- N substituting for O near the a-Al2O3/a-In3GaZn2O8 interface, interface 1, depth 2.4 Å into a-In3GaZn2O8, CN(Ga) = 2, CN(Zn) = 1: TASK (remark: one site in one model; the glass itself may hold the carrier; includes a wider rearrangement of the stack; not converged with the cell's size; its depth differs with its charge; the same calculation in HSE06 missed its lab check) Fermi level above the amorphous In3GaZn2O8 VBM at which charge states +5 and 0 have equal formation energy 0.94 eV
- Ru2Al3 (I4/mmm), interstitial C atom, C in its ground-state site, adjacent to 2 Al and 4 Ru, diamond as the carbon reference state: r²SCAN (remark: not checked against measurements) E_sol (no ZPE) 1.76 eV